r²SCAN+rVV10 run on amorphous SiO2 structure of typical density obtained via bond-switching moves, one Kr atom, at rest in the lowest-energy site of one cell, centered 3.21 Å from the nearest atom of the pristine glass, shortest contact Kr–O 3.26 Å (remark: the glass is a bond-switching model) finished: Bader charge of Kr = 0.01 e, largest displacement of an atom of the glass = 0.05 Å, strain energy of the glass = 0.01 eV